Computed values

Q: What does optB88-vdW//rev-vdW-DF2 give for CH3OH* → CH3O* + H* on Cp-precovered Ir(211) (1.6 Cp/nm²) (surface cell area 1.82 nm²) (remark: the same calculation in rev-vdW-DF2 missed its lab check on clean surfaces' barriers; any barrier to entering the layer is left out)?
A: The ETS relative to the gas-phase reactant is -0.31 eV.

Task: estimate the rev-vdW-DF2 result for the bond-breaking step CH3CH2OH* → CH2CH2OH* + hydrogen adatom on rhodium (111) with a preadsorbed PF3 density of 3.0 nm⁻² (surface cell area 1.01 nm²) (remark: this method missed its lab check on clean surfaces' barriers; any barrier to entering the layer is left out).
Answer: ETS relative to the gas-phase reactant -0.24 eV

Q: What does optB88-vdW//rev-vdW-DF2 give for CH3OH(ads) → CH3O(ads) + H(ads) on acetylacetonate-covered Mo(110) (2.3 ligands/nm²) (1.75 nm² cell, acac: acetylacetonate) (remark: the same calculation in rev-vdW-DF2 missed its lab check on clean surfaces' barriers; the layer has a lower arrangement that the search missed; the barrier may be too high, as the path starts above the reactants' lowest state; any barrier to entering the layer is left out)?
A: The ETS relative to the gas-phase reactant is -0.19 eV.

Task: estimate the optB88-vdW//rev-vdW-DF2 result for the reaction CH3CH2OH* → CH3CH2O* + H* on Ru(0001) precovered with 0.6 cymene per nm² (1.59 nm² cell, cymene: p-cymene) (remark: the same calculation in rev-vdW-DF2 missed its lab check on clean surfaces' barriers; any barrier to entering the layer is left out).
Answer: ETS relative to the gas-phase reactant -0.25 eV